r2SCAN meta-GGA gives an O vacancy with added N near the interface of amorphous Al2O3 on amorphous InGaZnO4 (2.5 Å into the amorphous InGaZnO4 from interface 2) (remark: one site in one model; the glass itself may hold the carrier; the defect moves or rebonds away from this site; an unsure charge correction; the same calculation in HSE06 missed its lab check) a trap energy ET − EV for the +5/+4 transition, with respect to the a-InGaZnO4 valence band of 0.49 eV.
r2SCAN meta-GGA predicts that C on O's site with added F near the interface of amorphous SiO2 on amorphous InGaZnO4 (1.7 Å into the amorphous InGaZnO4 from interface 1) (remark: one site in one model; one charge is only metastable; the glass itself may hold the carrier; the passivant doesn't stay bonded at the defect; includes a wider rearrangement of the stack; an unsure charge correction; the same calculation in HSE06 missed its lab check) has a trap energy ET − EV for the +5/+3 transition, with respect to the a-InGaZnO4 valence band of 1.79 eV and a trap energy ET − EV for the +3/-1 transition, with respect to the a-InGaZnO4 valence band of 2.02 eV.